First-principles data

InGaN2 (P-4m2, #115) (-1% biaxial strain parallel to (110)) was studied in GGA-PBE, where its E(ε) − E(0) equals 1.709 meV per atom and its mean in-plane normal stress in the tension-positive convention equals -1.882 GPa.